formula & system & functional & remark & Ag 3d core-level binding energy shift relative to substitutional Ag on the Ga site in charge state -2 [eV] & initial-state contribution to the Ag 3d core-level shift relative to substitutional Ag on the Ga site in charge state -2 [eV] & final-state component of the Ag 3d CLS (vs. Ag_Ga with q = -2) [eV] \\
\hline
cubic GaAs & Ag(i) center, charge +1, atom: Ag with 4 Ga at 2.62 Å and 6 As at 2.88 Å, part of the defect & r2SCAN ΔSCF & such values missed their lab check, which had only other elements; one k-point can split like atoms by about 0.3 eV & 2.20 & 1.90 & 0.30 \\